Q: What does HSE06 + transition-state theory with a kT/h prefactor give for a Si dangling bond (backed by two O and one Si) near the interface of SiO2 on Si(001) (model 2) (0.9 Å into the amorphous SiO2 from interface 1, total charge 0, reaction: Si-H → bare Si + H on a nearby anion) (remark: one path at one site in one model; a route with other bond changes is lower; this method missed its lab check)?
A: The common logarithm of the forward rate coefficient in s⁻¹, with zero-point correction, at 125 °C is -31.2, the common logarithm of the forward rate coefficient in s⁻¹, with zero-point correction, at 400 °C is -12.9, the log10 of the ZPE-corrected reverse rate constant in s⁻¹ at 125 °C is 1.6 and the log10 of the ZPE-corrected reverse rate constant in s⁻¹ at 400 °C is 6.4.

Task: estimate the HISS + transition-state theory with a kT/h prefactor result for a C dangling bond (backed by three C, a C on a Si site of the top layer) near the interface of SiO2 on the polar faces of 4H-SiC (model 4) (0.9 Å into the 4H-SiC from interface 1, the Si face, (0001), of 4H-SiC against SiO2, total charge 0, reaction: C• + HF → C-F + H) (remark: one path at one site in one model; not checked against measurements).
Answer: common logarithm of the forward rate coefficient in s⁻¹, with zero-point correction, at 125 °C -20.7, common logarithm of the forward rate coefficient in s⁻¹, with zero-point correction, at 400 °C -6.7, log10 of the ZPE-corrected reverse rate constant in s⁻¹ at 125 °C -1.8 and log10 of the ZPE-corrected reverse rate constant in s⁻¹ at 400 °C 4.4